{"compound": "methylated a-SiO2 slab modeling SiOCH, bearing 2.8 Si-CH3 groups and 1.4 OH groups per nm²", "system": "reaction O-H* + MoOCl4 → O-MoCl4(OH)*, 1.45 nm² cell, gas at 10 Pa", "method": "transition-state theory on optB88-vdW//r²SCAN+rVV10", "remark": "r2SCAN+rVV10 missed its lab check on sticking probabilities; one patch of a glass that a learned potential made; the slab may have a lower form; with estimated vibrations", "log10(k/s⁻¹) from the adsorbed state at 250 °C": 1.1}
{"compound": "amorphous Si3N4 with 4.3 NH2 and 4.3 NH per nm²", "system": "reaction [C2H2N3]* + Ru(EtCp)2 → EtCp* + [C2H2N3]Ru(EtCp) (Ru(EtCp)2 = bis(ethylcyclopentadienyl)ruthenium) at a full inhibitor layer of 1,2,4-triazole (bound by triazole + NH2* → C2H2N3* + NH3; 3.4 per nm²), 1.16 nm² cell, gas at 10 Pa", "method": "transition-state theory on ωB97M-V//r²SCAN+rVV10", "remark": "not checked against measurements; from a constrained structure, not a true saddle; its edge-sharing tetrahedra may be unusually reactive; one patch of a glass that a learned potential made; the slab has a lower form; with estimated vibrations", "log10(k/s⁻¹) from the adsorbed state at 250 °C": -36.3}
{"compound": "bare W(110)", "system": "reaction HfCp2Me2 → Hf(C5H5)2Me* + Me* (HfCp2Me2 = bis(cyclopentadienyl)dimethylhafnium) at a full inhibitor layer of acetic acid (bound by AcOH → C2H3O2* + ½ H2; 7.4 per nm²), less one molecule per cell,, 1.48 nm² cell, gas at 10 Pa", "method": "transition-state theory on rev-vdW-DF2//r²SCAN+rVV10", "remark": "not checked against measurements; from a constrained structure, not a true saddle; the inhibitors move aside, over an unknown barrier; with estimated vibrations", "log10(k/s⁻¹) from the adsorbed state at 250 °C": -41.7}
{"compound": "amorphous HfO2 with 6.7 OH per nm²", "system": "reaction OH* + PhSH → SPh* + H2O (PhSH = benzenethiol), 1.19 nm² cell, gas at 10 Pa", "method": "transition-state theory on HSE06-D3(BJ)//r²SCAN+rVV10", "remark": "r2SCAN+rVV10 missed its lab check on sticking probabilities; an approximate top, which may be no true saddle; one patch of a glass that a learned potential made; with estimated vibrations", "log10(k/s⁻¹) from the adsorbed state at 250 °C": 11.9}
{"compound": "amorphous Al2O3 with 7.2 OH per nm²", "system": "reaction [C2H2N3]* + Mo(CO)6 → [C2H2N3]Mo(CO)5* + CO at a full inhibitor layer of 1,2,4-triazole (bound by triazole + OH* → C2H2N3* + H2O; 2.7 per nm²), less one molecule per cell,, 1.11 nm² cell, gas at 10 Pa", "method": "transition-state theory on HSE06-D3(BJ)//r²SCAN+rVV10", "remark": "not checked against measurements; an unconfirmed saddle; one patch of a glass that a learned potential made; the slab has a lower form; with estimated vibrations", "log10(k/s⁻¹) from the adsorbed state at 250 °C": -0.7}
{"compound": "Cu2O(100) with bridging OH at an areal density of 5.6/nm², standing in for copper's native oxide", "system": "reaction [C4H12NSi]* + Ru(tmm)(CO)3 → [C4H12NSi]Ru(tmm)(CO)2* + CO (Ru(tmm)(CO)3 = tricarbonyl(trimethylenemethane)ruthenium) at a full inhibitor layer of bis(dimethylamino)dimethylsilane (bound by SiMe2(NMe2)2 + H* → SiC4H12N* + C2H7N; 1.4 per nm²), 1.43 nm² cell, gas at 10 Pa", "method": "transition-state theory on optB88-vdW//r²SCAN+rVV10", "remark": "not checked against measurements; an unconfirmed saddle; with estimated vibrations", "log10(k/s⁻¹) from the adsorbed state at 250 °C": -7.7}
{"compound": "clean (0001) surface of ruthenium", "system": "reaction [C4H10O3P]H* + Hf(MeCp)2Me(OMe) → [C4H10O3P]Hf(MeCp)2(OMe)* + CH4 (Hf(MeCp)2Me(OMe) = methoxo(methyl)bis(methylcyclopentadienyl)hafnium) at a full inhibitor layer of butylphosphonic acid (bound by BuPO3H2 → PC4H10O3* + ½ H2; 5.7 per nm²), less one molecule per cell,, 1.57 nm² cell, gas at 10 Pa", "method": "transition-state theory on optB88-vdW//r²SCAN+rVV10", "remark": "not checked against measurements; from a constrained structure, not a true saddle; the reference layer relaxed to a lower form; with estimated vibrations", "log10(k/s⁻¹) from the adsorbed state at 250 °C": -25.5}
{"compound": "clean (110) surface of molybdenum", "system": "reaction MoF6 → MoF4* + F* + F* (in which further bonds part too), 1.12 nm² cell, gas at 10 Pa", "method": "transition-state theory on optB88-vdW//r²SCAN+rVV10", "remark": "r2SCAN+rVV10 missed its lab check on sticking probabilities; with estimated vibrations", "log10(k/s⁻¹) from the adsorbed state at 250 °C": 11.8}
{"compound": "clean (110) surface of copper", "system": "reaction SiMe3(NMe2) → SiMe3* + NMe2* (SiMe3(NMe2) = (dimethylamino)trimethylsilane), 1.08 nm² cell, gas at 10 Pa", "method": "transition-state theory on optB88-vdW//r²SCAN+rVV10", "remark": "r2SCAN+rVV10 missed its lab check on sticking probabilities; a lower path may exist; with estimated vibrations", "log10(k/s⁻¹) from the adsorbed state at 250 °C": -2.5}